According to r²SCAN, AgZn2GaO4 (I-42m, #121) has a mean longitudinal polar phonon of 60 meV.

According to r²SCAN, CuGeON (Pmc2_1, #26) has a mean longitudinal polar phonon of 61 meV.

At the r²SCAN+rVV10 and r²SCAN level, Ga2AlSb3 (I-4m2) shows a mean longitudinal polar phonon of 31 meV.

At the r²SCAN+rVV10 and r²SCAN level, Tl2PbHfS4 (C2/c, #15) shows a mean longitudinal polar phonon of 28 meV.

According to r²SCAN+rVV10 and r²SCAN, SrCaMgP2 (Cmc2_1, #36) has a mean longitudinal polar phonon of 36 meV.

According to r²SCAN, SrAlSiN3 (P2_1, #4) has a mean longitudinal polar phonon of 71 meV.

At the r²SCAN level, Ba2AlSbO6 (Fm-3m, #225) shows a mean longitudinal polar phonon of 72 meV.

At the r²SCAN level, KMgH3 (Pm-3m) shows a mean longitudinal polar phonon of 127 meV.

According to r²SCAN+rVV10 and r²SCAN, ZnBeTe2 (R3m) has a mean longitudinal polar phonon of 35 meV.

At the r²SCAN+rVV10 and r²SCAN level, MgGa2Te4 (I-42m) shows a mean longitudinal polar phonon of 27 meV.

At the r²SCAN+rVV10 and r²SCAN level, Ba8SrSb6 (R-3, #148) shows a mean longitudinal polar phonon of 16 meV.

According to r²SCAN, RbAu (rubidium auride) (Pm-3m, #221) has a mean longitudinal polar phonon of 11 meV.

At the r²SCAN level, KNaV2O6 (C2/c, #15) shows a mean longitudinal polar phonon of 53 meV.

At the r²SCAN level, LaHfO2N (lanthanum hafnium oxynitride) (I2_12_12_1, #24) shows a mean longitudinal polar phonon of 68 meV.

At the r²SCAN level, LaMoN3 (R3c) shows a mean longitudinal polar phonon of 67 meV.

At the r²SCAN level, YBiO4 (P2/c, #13) shows a mean longitudinal polar phonon of 51 meV.